Computed values

Compound, Symmetry, Theory, Calculated band gap [eV]
NaGeTaO5, C2/c, DD-RSH-CAM with spin-orbit coupling, 6.84